Calculations on an O atom (neighbours Ga at 1.82 Å (which has 4 O), Zn at 1.90 Å (4 O), Zn at 1.92 Å (4 O); 2.69 Å from the defect) at an O vacancy holding two H (charge +1; as two H on metals; the missing O was bonded to 2 Ga and 1 Zn; nearest metals Ga at 1.8 Å, Ga at 2.2 Å, Zn at 2.3 Å, Ga at 2.9 Å and Ga at 3.2 Å) in amorphous oxide of Ga and Zn in the atomic ratio 5:1 with LAK on r2SCAN geometries (remark: a learned potential made the glass; the structure isn't a minimum in HSE06; this form is never the stable one in HSE06) yield a local s spin magnetization inside the PAW sphere of 0.003 electrons and a p-projected spin density integrated over the atomic PAW sphere of 0.057 electrons. Calculations on an In atom (neighbours O at 2.11, 2.16, 2.21 and 2.23 Å; nearest metal Zn at 2.86 Å; 3.44 Å from the defect) with the most spin in its sphere at an O vacancy holding one H (charge 0; as H on metal; the missing O was bonded to 1 In and 2 Ga; nearest metals Ga at 1.7 Å, Ga at 1.7 Å, Zn at 2.9 Å, In at 3.4 Å and Zn at 3.5 Å) in InGaZnO$_4$ quenched into the amorphous state at 270 K ps⁻¹ with HSE06 on r2SCAN geometries (remark: a learned potential made the glass; this form is never the stable one in HSE06) yield a local s spin magnetization inside the PAW sphere of 0.143 electrons, a p-projected spin density integrated over the atomic PAW sphere of 0.073 electrons and a d-orbital spin population in the atom's PAW sphere of 0.011 electrons. Calculations on an H atom (neighbours Zn at 1.68 Å (which has 3 O), Zn at 1.72 Å (3 O); nearest O at 2.60 and 2.82 Å) at an O vacancy holding one H (charge 0; as H on metal; the missing O was bonded to 1 Ga and 3 Zn; nearest metals Zn at 1.9 Å, Zn at 2.1 Å, Ga at 2.1 Å, Zn at 3.0 Å and Ga at 3.3 Å) in amorphous oxide of Ga and Zn in the atomic ratio 1:1 with r2SCAN (remark: a learned potential made the glass; the structure isn't a minimum in HSE06; it may ionize in a larger cell; this form is never the stable one in HSE06) yield a local s spin magnetization inside the PAW sphere of 0.004 electrons. With r2SCAN, we obtain for an O atom (neighbours Ga at 1.87 Å (which has 3 O), Zn at 1.88 Å (3 O), Zn at 2.10 Å (4 O), Zn at 2.23 Å (4 O); 4.03 Å from the defect) at an O vacancy holding one H (charge 0; as H on metal; the missing O was bonded to 2 Ga and 2 Zn; nearest metals Zn at 2.0 Å, Zn at 2.1 Å, Ga at 2.1 Å, Ga at 2.3 Å and Zn at 3.1 Å) in amorphous 1:3:6 indium-gallium-zinc oxide (remark: a learned potential made the glass; this form is never the stable one in HSE06) a local s spin magnetization inside the PAW sphere of 0.004 electrons and a p-projected spin density integrated over the atomic PAW sphere of 0.065 electrons. With r2SCAN, we obtain for a Zn atom (neighbours O at 1.91, 2.01 and 2.06 Å; H at 1.63 Å; nearest metal Zn at 2.78 Å; 1.63 Å from the defect) at an O vacancy holding one H (charge 0; as H on metal; the missing O was bonded to 1 In and 2 Zn; nearest metals Zn at 1.7 Å, Zn at 2.0 Å, In at 2.3 Å, Zn at 3.0 Å and Zn at 3.1 Å) in amorphous In-Ga-Zn oxide (In:Ga:Zn = 1:1:2) (remark: a learned potential made the glass; this form is never the stable one in HSE06) a local s spin magnetization inside the PAW sphere of 0.003 electrons, a p-projected spin density integrated over the atomic PAW sphere of 0.005 electrons and a d-orbital spin population in the atom's PAW sphere of 0.000 electrons. With LAK on r2SCAN geometries, we obtain for an H atom (neighbours Ga at 1.62 Å (which has 3 O), In at 2.17 Å (5 O); nearest O at 2.66 and 2.78 Å) at an O vacancy holding one H (charge 0; as H on metal; the missing O was bonded to 1 In, 2 Ga and 1 Zn; nearest metals Ga at 1.8 Å, Ga at 2.2 Å, In at 2.4 Å, Zn at 2.9 Å and Ga at 3.6 Å) in amorphous 2:3:1 indium-gallium-zinc oxide (remark: a learned potential made the glass; it may ionize in a larger cell; this form is never the stable one in HSE06) a local s spin magnetization inside the PAW sphere of 0.001 electrons. Calculations on an O atom (neighbours Ga at 1.83 Å (which has 3 O), Ga at 1.85 Å (4 O), Ga at 2.19 Å (4 O); 1.78 Å from the defect) at an O vacancy holding one H (charge 0; as H on metal; the missing O was bonded to 3 Ga; nearest metals Ga at 1.6 Å, Ga at 2.2 Å, Ga at 2.6 Å, Ga at 2.8 Å and Ga at 3.1 Å) in amorphous oxide of In and Ga in the atomic ratio 1:2 with r2SCAN (remark: a learned potential made the glass; this form is never the stable one in HSE06) yield a local s spin magnetization inside the PAW sphere of 0.006 electrons and a p-projected spin density integrated over the atomic PAW sphere of 0.082 electrons. With r2SCAN, we obtain for a Ga atom (neighbours O at 1.80, 1.88 and 1.99 Å; H at 1.79 Å; nearest metal Zn at 2.70 Å; 1.7 Å from the defect) at an O vacancy holding one H (charge 0; as H on metal; the missing O was bonded to 3 Ga; nearest metals Ga at 1.7 Å, Ga at 2.0 Å, Ga at 2.0 Å, Zn at 3.5 Å and Ga at 3.5 Å) in amorphous Ga-Zn oxide (Ga:Zn = 2:1) (remark: a learned potential made the glass; this form is never the stable one in HSE06) a local s spin magnetization inside the PAW sphere of 0.027 electrons, a p-projected spin density integrated over the atomic PAW sphere of 0.031 electrons and a d-orbital spin population in the atom's PAW sphere of 0.012 electrons.